Ag5Si (Amm2) was studied in DFT (r2SCAN), where its DOS near E_F (about ±0.2 eV) equals 0.263 states/eV per atom.
Within r2SCAN+rVV10, Pb₂SiC (R3m) (at 0.5 gigapascals) is found to have a DOS near E_F (about ±0.2 eV) of 0.286 states/eV per atom.